Simulation summary

Compound  Symmetry  Case  experiment  Theory  Result
Ba2HfS4  I4/mmm  electrons  -  r2SCAN with spin–orbit coupling  maximum PF/τ at room temperature 7.3 ×10¹⁰ W/(m K² s); maximum PF/τ at 600 K 14 ×10¹⁰ W/(m K² s); maximum PF/τ at 900 K 20 ×10¹⁰ W/(m K² s)
NaBa3BiO6  R-3c  temp. 600 K  -  DFT-r2SCAN  lattice heat conductivity 1.7 W m⁻¹ K⁻¹; κ_L (isotopically pure) 1.7 W m⁻¹ K⁻¹; lattice thermal conductivity at a grain size of 100 nm 1.4 W m⁻¹ K⁻¹; lattice contribution to the thermal diffusivity 0.74 mm²/s; heat capacity at constant volume (C_v) 2.31 MJ/(m³ K); anharmonic phonon linewidth as a percentage of phonon frequency (weighted by heat capacity) 6.5
beta-W  -  -  W (Im-3m): linear thermal expansion coefficient 4.5 10⁻⁶/K (fiber); W (bcc, Im-3m): Grüneisen parameter 1.62  DFT-r2SCAN  direction-averaged coefficient of linear thermal expansion (CLTE) at room temperature 4.3 ×10⁻⁶ K⁻¹; average linear thermal expansion coefficient between 300 and 1000 K 4.5 ×10⁻⁶ K⁻¹; fully quasi-harmonic thermal expansion coefficient at room temperature 4.4 ×10⁻⁶ K⁻¹; average Gruneisen parameter at room temperature 1.65; (∂P/∂T)_V at room temperature 4.1 MPa/K; ΔV_ZP/V_static 0.16 % of volume
AuIn5Te8  C2  temp. 300 K  -  r2SCAN+rVV10  lattice thermal conductivity κ_L of an individual 100 nm crystallite along the a axis 0.67 W m⁻¹ K⁻¹; lattice thermal conductivity κ_L of an individual 100 nm crystallite along the b axis 0.55 W m⁻¹ K⁻¹; grain-interior phonon thermal conductivity parallel to c at 100 nm grain size 0.67 W m⁻¹ K⁻¹